Calculated properties

| compound | space group | system | method | ruthenium isomer shift referenced to metallic ruthenium [mm/s] | eQV_zz(Ru) [mm/s] | EFG V_zz (Ru) [×10²¹ V/m²] | Ru quadrupolar asymmetry parameter η_Q |
|---|---|---|---|---|---|---|---|
| NiRuP | P4/nmm | 99Ru Mössbauer spectrum | r²SCAN | -0.44 | 0.20 | 2.56 | 0.47 |